orthorhombic Ti2VO5 (Cmcm, No. 63) | r2SCAN+U | magnetic moment at the Ti site 0.25 μ_B | magnetic moment at the V site 1.80 μ_B
triclinic C20H20Cl2CoN4O10 (P-1, No. 2) | r2SCAN+rVV10 | magnetic moment at the Co site 2.54 μ_B
orthorhombic EuICl (Pnma, No. 62) | r2SCAN+rVV10 | magnetic moment at the Eu site 6.89 μ_B | magnetic moment at the I site -0.03 μ_B
monoclinic NaSr2RuO6 (P21/c, No. 14) | r²SCAN | magnetic moment at the Ru site 0.54 μ_B
MnFeSi2 (P21) | r²SCAN | magnetic moment at the Mn site 1.99 μ_B | magnetic moment at the Fe site 1.48 μ_B
monoclinic LiCaPuF8 (C2, No. 5) | r2SCAN+U | magnetic moment at the Pu site 2.71 μ_B
cubic CuFe5O8 (F-43m, No. 216) | r2SCAN+U | magnetic moment at the Cu site 0.34 μ_B
CePdAs (P63/mmc) | r²SCAN | magnetic moment at the Ce site 1.01 μ_B | magnetic moment at the Pd site -0.03 μ_B
trigonal YCrWO6 (P-31c, No. 163) | r2SCAN+U | magnetic moment at the Cr site 2.42 μ_B
NaAgMoCl6 (P-31c) | r2SCAN+U | magnetic moment at the Mo site 1.48 μ_B
tetragonal Ni3Pt2 (I4/mmm, No. 139) | r²SCAN | magnetic moment at the Pt site 0.28 μ_B
hexagonal MnRuGe (P-62m, No. 189) | r²SCAN | magnetic moment at the Mn site 3.84 μ_B | magnetic moment at the Ru site 0.41 μ_B
monoclinic NiAuSe4 (P2/m, No. 10) | r²SCAN | magnetic moment at the Ni site 0.87 μ_B
rhombohedral Fe4Co (R-3m, No. 166) | r²SCAN | magnetic moment at the Co site 1.93 μ_B
tetragonal LaRuPF (P4/nmm, No. 129) | r²SCAN | magnetic moment at the La site 0.05 μ_B | magnetic moment at the Ru site 0.05 μ_B
tetragonal Sr4Ca5 (I4/mmm, No. 139) | r²SCAN | magnetic moment at the Sr site 0.06 μ_B